DFT results

| Crystal | System | Method | Remark | Surface energy (mean of both faces, relative to the crystal and free H2O at 0 K) [J/m2] |
|---|---|---|---|---|
| substrate-free Hf0.5Zr0.5O2 film 5 cation layers thick, cut parallel to the (101) plane of the tetragonal P42/nmc crystal | indexed using lattice parameters 3.6, 3.6 and 5.2 Å, alternating planes of hafnium and zirconium, uptake of 5 H2O per 45 Å² cell on each face | r²SCAN+rVV10 | this method missed its lab check; it may have no barrier to the lower form; only metastable | -0.56 |